Computed values

r2SCAN predicts that ScGeO in P4/nmm has a ρ(300 K) for 8 nm × 8 nm wire (r2SCAN, SOC-corrected where applicable) of 18.7 micro-ohm cm, an electron transport relaxation time τ_tr at 300 K (Drude model, r2SCAN, incl. any SOC correction) of 8.8 fs, a ρ_ph(77 K) from Ziman's resistivity formula of 1.97 micro-ohm cm, a plasma frequency (r2SCAN, with any SOC correction) of 6.59 eV, a relative increase in electron-phonon resistivity with temperature at 300 K in r²SCAN (spin-orbit correction included, if any) of 0.364 % per K and a ρ_max/ρ_min over directions (r2SCAN, SOC-corrected where applicable) of 70.63.
Boltzmann equation in PET-OMat, on a structure that the potential relaxed and DFT didn't gives FeGeO₄H in Pm (temperature: 300, grain: 20) a mean phonon thermal conductivity κ_ph at 300 K and 20 nm grain size from the Boltzmann transport equation with a machine-learned interatomic potential of 6.42 W/(m·K).
r2SCAN gives TaMoN₂ in P-6m2 a density of 12.11 g cm⁻³, an energy above the convex hull of competing phases of 129 meV per atom, a cohesive energy E_c of 6.59 eV/atom and a DOS at the Fermi level of 0.46 per eV per atom.
r2SCAN+rVV10 predicts that Si4BC4P in R3m (temperature: 300, grain: 20) has a r2SCAN-BTE phonon thermal conductivity at 300 K, maximised over all directions of 365.54 W/(m·K), an average lattice thermal conductivity κ_L at 300 K without isotope scattering (Boltzmann transport equation, r2SCAN) of 360.25 W/(m·K), a 4-phonon to total scattering rate ratio for heat-carrying modes (phonon BTE, r2SCAN, 300 K) of 1.3 %, a mean free path above which phonons carry half of the heat at 300 K (Boltzmann transport, r²SCAN) of 387.9 nm, a lattice thermal conductivity κ_a at 300 K from r2SCAN BTE calculations of 365.54 W/(m·K) and a b-axis lattice thermal conductivity at 300 K from the Boltzmann transport equation with r2SCAN of 365.54 W/(m·K).
r2SCAN predicts that YAlO(103) surface in P4/nmm has a surface energy per unit area of 0.92 J/m2.
r2SCAN gives Ti3Ni11H2 in Cmmm a formation enthalpy of -0.33 eV/atom.
r2SCAN+U gives CrB₄O₆N in P6₃mc a formation enthalpy of -2.40 eV/atom.
r2SCAN predicts that CsPdTe in Pnma has a formation enthalpy of -0.82 eV/atom.
r2SCAN+U gives NiMn₄O₅ in R-3m an incompressibility of 170 GPa.
PBEsol gives In₃S₄ in R-3m a logarithmically averaged phonon energy ħω_log of 11.5 meV, a λ_L (clean limit) of 72 nm, a ξ_0 (clean limit) of 582 nm, a relative width of the superconducting gap distribution on the Fermi surface of 50 % and a twice the first moment of the Eliashberg function α²F(ω) of 136 meV².
Boltzmann equation in r2SCAN+U gives InMoO₄ in Cmmm (remark: without scattering by spins) a ratio of maximum to minimum directional lattice thermal conductivity at 300 K from the Boltzmann transport equation with r2SCAN+U of 2.87, a r2SCAN+U BTE phonon thermal conductivity κ_ph in the direction of poorest heat conduction at 300 K of 9.74 W/(m·K) and an isotropically averaged lattice contribution to the thermal conductivity at 300 K (DFT+U, r2SCAN functional) of 17.31 W/(m·K).
r2SCAN predicts that Zr₂Si₃(110) surface in I-4m2 has a surface energy per unit area of 1.70 J/m2.